DFT results

When CdMgTe2 (R3m) is calculated with vdW-DF-C09, the computed bandgap energy is 1.36 eV.